AgCuIn2S2Te2 (space group Fmm2, no. 42) by r2SCANh (remark: doubtful: it includes the strain energy of another functional's geometry) -> energy relative to the composition-weighted average of AgCuIn2S4 and AgCuIn2Te4 in their I-42m forms 42.97 meV per atom